Computed values

## Cs4Th2P6S18 (No. 2)
r2SCAN+rVV10 results
shear modulus: 10.9 GPa
Young's modulus: 27.6 GPa
Poisson ratio: 0.27
density ρ: 3.60 g cm⁻³
B: 19.0 GPa
Ranganathan–Ostoja-Starzewski anisotropy index: 0.70

## VNaK2F6 (No. 166)
r2SCAN+U results
V_zz at the F nucleus: 5.10 ×10²¹ V/m²
asymmetry parameter of the electric field gradient at F: 0.39

## UBa2K3O6 (No. 12)
r2SCAN+U results
distance between the nearest uranium and oxygen atoms: 2.18 Å
distance between the nearest barium and oxygen atoms: 2.68 Å
distance between the nearest potassium and oxygen atoms: 2.72 Å

## UNaO2Br2 (No. 38)
HSE06 results
computed bandgap energy: 3.68 eV

## Tl3Pr2TmTe6 (C2/m)
r2SCAN+rVV10 shifted to the HSE06 gap results
remark: 4f levels left out
computed absorption onset relative to the band gap: 1.22 eV
direct absorption edge (α = 10 μm⁻¹): 2.66 eV
direct absorption coefficient at 589 nm: 0.30 per μm
ideal solar cell efficiency η (thickness L = 0.5 μm, direct absorption): 6.8 %

## Ti6N (No. 162)
r2SCAN results
CIE 1976 lightness: 80
a*: -2
yellowness (b*): 2
metric chroma C*_ab: 3

## Ba2CdB2O6 (No. 12)
r2SCAN results
bulk/shear modulus ratio: 2.45
longitudinal speed of sound: 4.94 km/s
sound velocity v_T (shear mode): 2.54 km/s
Debye sound velocity v_D: 2.85 km/s
Θ_D: 355 K
amorphous limit of the lattice thermal conductivity: 0.98 W/(m·K)

## Ag4Mg7Ca3 (No. 12)
r2SCAN results
elastic modulus c44: 28.6 GPa
elastic modulus c55: 12.5 GPa
elastic modulus c66: 25.1 GPa
elastic modulus c15: -6.4 GPa
elastic modulus c25: 1.4 GPa
elastic modulus c35: 2.2 GPa

## TmCeLi2Se4 (No. 10)
r2SCAN results
hole effective mass along b: 17 m_e

## Zr3Pd2 (P4/mbm)
r2SCAN results
remark: elastically unstable
elastic modulus c11: 144 GPa
elastic modulus c12: 161 GPa
elastic modulus c13: 115 GPa
elastic modulus c33: 169 GPa
elastic modulus c44: 48.1 GPa
elastic modulus c66: 48.4 GPa

## VAg3O4 (No. 31)
r2SCAN results
E_hull: 21 meV atom⁻¹
cohesive energy: 4.32 eV/atom
density ρ: 6.21 g cm⁻³

## Ba8As5Se (No. 82)
r2SCAN+rVV10 results
mean Bader effective charge Q_B of Ba: 1.28 e
mean Bader effective charge Q_B of As: -1.76 e
mean Bader effective charge Q_B of Se: -1.45 e